DFT results

EAM (force field) predicts that the trigonal Fe2Ni(10-11) surface [P-3m1] (t_film = 4.0 Å) has a surface energy of 1.56 J m-2. PBEsol predicts that the tetragonal LiFeAs(100) surface [P4/nmm] (t_film = 7.6 Å) (remark: doubtful: it includes the strain energy of another functional's geometry) has a surface energy of 1.38 J m-2. PET-OMat-S (machine-learned potential) gives the (10-10) surface of In3Al3SbP2As3 [P31m] (18.6 Å film) a surface energy of 0.47 J m-2. LDA gives the trigonal PtSeTe(11-20) surface [P3m1] (t_film = 9.8 Å) (remark: doubtful: it includes the strain energy of another functional's geometry) a surface energy of 1.10 J m-2. PBE gives the (010) surface of WSiGe [Pmmn] (4.0 Å film) a surface energy of 1.80 J m-2. MACE-MPA-0 (machine-learned potential) gives the tetragonal SrCaTe2(110) surface [P4/mmm] (t_film = 19.4 Å) a surface energy of 0.29 J m-2. LDA predicts that the rhombohedral PbSnSSe(11-20) surface [R3m] (t_film = 8.5 Å) (remark: doubtful: it includes the strain energy of another functional's geometry) has a surface energy of 0.38 J m-2. rigid-ion Morse (force field) gives the trigonal Mg3ZnO4(11-20) surface [P3m1] (t_film = 6.4 Å) a surface energy of 1.25 J m-2. SevenNet-0 (machine-learned potential) gives the trigonal Sc2GaN3(10-10) surface [P-3m1] (t_film = 5.4 Å) a surface energy of 1.73 J m-2. MACE-MPA-0 (machine-learned potential) gives the monoclinic PdNi5(100) surface [C2/m] (t_film = 15.1 Å) a surface energy of 2.50 J m-2. PET-OMat-S (machine-learned potential) gives the tetragonal PtAl(101) surface [P4/mmm] (t_film = 12.8 Å) a surface energy of 1.00 J m-2. PET-OMAD-S (machine-learned potential) gives the anti-NiAs-type NbN(11-20) surface (t_film = 7.4 Å) a surface energy of 2.54 J m-2. MACE-MPA-0 (machine-learned potential) gives the (110) surface of zinc-blende MgSe [F-43m] (4.2 Å film) a surface energy of 0.38 J m-2. PBE predicts that the tetragonal LaRhGe3(100) surface [I4mm] (t_film = 8.9 Å) has a surface energy of 0.94 J m-2. LDA gives the (0001) surface of K3P [P63/mmc] (9.7 Å film) a surface energy of 0.26 J m-2. PBE predicts that the antifluorite Mg2Ge(111) surface (t_film = 7.4 Å) has a surface energy of 0.57 J m-2. PW91 predicts that the Nb(311) surface (t_film = 5.0 Å) (remark: doubtful: it includes the strain energy of another functional's geometry) has a surface energy of 2.37 J m-2. Experiment gives Nb (Im-3m) a mean surface energy of 2.1 J/m² (high temperature, near melting point). r2SCAN predicts that the γ-CuI(110) surface (t_film = 19.0 Å) has a surface energy of 0.14 J m-2. rSCAN gives the trigonal HgZnSSe(11-20) surface [P3m1] (t_film = 4.0 Å) (remark: doubtful: it includes the strain energy of another functional's geometry) a surface energy of 0.19 J m-2. MACE-MPA-0 (machine-learned potential) gives the orthorhombic TiSiGe(110) surface [F222] (t_film = 6.3 Å) a surface energy of 1.60 J m-2. SevenNet-0 (machine-learned potential) predicts that the tetragonal Pb4SiGe(101) surface [P4/mmm] (t_film = 4.1 Å) has a surface energy of 0.27 J m-2. PBE gives the (001) surface of RhO2 [P42/mnm] (6.2 Å film) a surface energy of 1.79 J m-2. PBEsol predicts that the (001) surface of PdNi [C2/m] (13.0 Å film) has a surface energy of 2.10 J m-2. LDA gives the (010) surface of PdNiSi2 [Pmn21] (16.1 Å film) (remark: doubtful: it includes the strain energy of another functional's geometry) a surface energy of 2.07 J m-2. LDA predicts that the wolframite-type ScTaO4(001) surface (t_film = 5.1 Å) has a surface energy of 1.56 J m-2. PBEsol gives the trigonal Al3NPAs(11-20) surface [P3m1] (t_film = 7.3 Å) a surface energy of 0.42 J m-2. PET-OMAD-S (machine-learned potential) predicts that the orthorhombic WZrSi2(010) surface [Pmc21] (t_film = 5.0 Å) has a surface energy of 2.12 J m-2. PBE predicts that the rhombohedral Sc3AlN4(11-20) surface [R-3m] (t_film = 4.7 Å) has a surface energy of 2.85 J m-2. PET-OMAD-S (machine-learned potential) gives the trigonal GaAlNAs(11-20) surface [P3m1] (t_film = 5.4 Å) a surface energy of 0.46 J m-2. PBEsol predicts that the (001) surface of CrB-type CaSi [Cmcm] (9.7 Å film) has a surface energy of 0.90 J m-2. PET-OMat-S (machine-learned potential) predicts that the beta-MoGe2(101) surface (t_film = 9.3 Å) has a surface energy of 1.47 J m-2. r2SCAN+rVV10 gives the η-AuSn4(001) surface [Ccce] (t_film = 13.0 Å) (remark: doubtful: it includes the strain energy of another functional's geometry) a surface energy of 0.66 J m-2.